## monoclinic LaGeO2N [C2/c]
r2SCAN+rVV10 results
compression modulus: 113 GPa

## monoclinic Mn3Pd5CuPb [C2/m]
r2SCAN meta-GGA results
compression modulus: 132 GPa

## cubic Y2MgAl [Fm-3m]
r2SCAN meta-GGA results
compression modulus: 57 GPa

## orthorhombic Al2SiO4F2 [Pnma]
r2SCAN meta-GGA results
compression modulus: 165 GPa
observed: bulk modulus = 170.1 GPa (topaz, single crystal, 293 K, Reuss value from single-crystal elastic constants)

## V2O5 [C2/m]
r2SCAN+U+rVV10 results
compression modulus: 101 GPa
observed: V2O5 (Pmmn): bulk modulus = 50 GPa

## tetragonal Ba2Os2Cu4As3P2 [I4/mmm]
r2SCAN meta-GGA results
compression modulus: 86 GPa

## orthorhombic Y2ZnGa2O7 [Pnnm]
r2SCAN meta-GGA results
compression modulus: 166 GPa

## monoclinic CoVO4 [C2/m]
r2SCAN+U results
compression modulus: 185 GPa

## tetragonal AlGeAsO6 [P4_2nm]
r2SCAN+rVV10 results
compression modulus: 253 GPa

## monoclinic ZrNbTe4 [P2/m]
r2SCAN+D4 results
compression modulus: 28 GPa

## trigonal Mg3Be12Al2N12 [P-31m]
r2SCAN meta-GGA results
compression modulus: 212 GPa

## orthorhombic BaHf2N3 [Cmcm]
r2SCAN meta-GGA results
compression modulus: 128 GPa